Simulation summary

Task: estimate the HSE03 result for BaFPZn (P4/nmm, no. 129).
Answer: calculated band gap 1.1 eV

Task: estimate the PBEsol result for CuSbSr (P63/mmc, no. 194) ((0001)-plane biaxial strain: +3%, cell clamped out of plane).
Answer: calculated band gap 0.0 eV

Q: What does PBE0@PBE give for BaO6PbZr2 (Pmm2, no. 25) (-0.8% strain applied along the [001] axis)?
A: The calculated band gap is 5.6 eV.

Task: estimate the PBE0@PBE result for Mg2O3Zn (C2/m, no. 12) ((001)-plane biaxial strain: -3%, cell clamped out of plane).
Answer: calculated band gap 5.8 eV